Computed values

[r2SCAN molecular dynamics] O₂Si, recoiling Si atom, α-quartz structure, bonded to 4 O, 180-atom cell at 0 K, kicked along [-0.41 0.18 0.24 -1], 51° from pointing at a bonded neighbour, on a line that passes 1.2 Å from the O atom 1.1 Å ahead, one trajectory after a recoil of 32.6 eV: kinetic energy of the primary knock-on atom at 37.91 fs = 2.51 eV, kinetic energy of the primary knock-on atom at 56.02 fs = 0.49 eV, kinetic energy of the primary knock-on atom at 84.11 fs = 0.82 eV, kinetic energy of the primary knock-on atom at 124.62 fs = 0.60 eV, kinetic energy of the primary knock-on atom at 184.76 fs = 0.43 eV, kinetic energy of the primary knock-on atom at 275.79 fs = 0.20 eV
[r2SCAN molecular dynamics] GaSb in F4̄3m, recoiling Sb atom, bonded to 4 Ga, 144-atom cell at 0 K, kicked along [0.32 -0.48 1], 26° from pointing at a bonded neighbour, on a line that passes 1.2 Å from the Ga atom 2.4 Å ahead, one trajectory after a recoil of 11.9 eV: kinetic energy of the primary knock-on atom at 861.16 fs = 0.15 eV, kinetic energy of the primary knock-on atom at 1288.66 fs = 0.15 eV